DFT results

With B3LYP, we obtain for La2S2Po in P-3m1, trigonal a calculated widest gap near the Fermi level of 2.896 eV and a calculated gap between filled and empty levels of 2.896 eV.
Calculations on an ultrathin sheet of InSnTe (indium tin telluride) in R-3m, rhombohedral (1 monolayer) with HSEsol yield an electron affinity of 4.3 eV.
Calculations on an ultrathin sheet of ZrS2IBr in P-1, triclinic (1 monolayer) with TM yield an electron affinity of 4.6 eV.
Calculations on a S dopant on a F site in SrPdF6 (strontium palladium fluoride) in R-3, rhombohedral (1 of 24 replaced) with GGA-PBEsol yield a net spin moment of the cell of 1 μB and a largest spin moment on one atom of 0.569 μB.